DFT results

amorphous InGaZnO4 (cooled at 270 K/ps), O atom (bonded to 1 In and 3 Zn; 2.69 Å from the defect) at an O vacancy holding two H (charge +2; as one H on metal and a hydroxyl; the missing O was bonded to 2 In, 1 Ga and 1 Zn; nearest metals Ga at 1.7 Å, Zn at 2.2 Å, In at 2.3 Å, In at 2.3 Å and In at 3.7 Å)
functional: HSE06 on r2SCAN geometries
remark: such values missed their lab check; a learned potential made the glass
C_Q(¹⁷O): 3.12 MHz